Computed values

formula  space group  system  functional  remark  bulk resistivity at room temperature [μΩ cm]
CaScCu₂Al₂  P3̄m1, no. 164  -  DFT (PBEsol)  -  18.6
Ga₂InN₂As  P3m1, no. 156  -  DFT (r2SCAN)  doubtful  45.0
MgTiPtZn  F4̄3m, no. 216  -  DFT (PBEsol)  -  59.8
YScCTe  P6̄m2, no. 187  -  DFT (r2SCAN)  doubtful  82.4
PtPdAgGa  P4mm, no. 99  constrained to the PtPdAgAl lattice  DFT (r2SCAN)  -  4.5
Y₂Cu₃In  Cm, no. 8  -  DFT (PBEsol)  -  53.0
Au₂PdIn  I4/mmm, no. 139  -  DFT (PBEsol)  -  8.7
Nb3C  Cmcm  -  DFT (r2SCAN)  -  26.6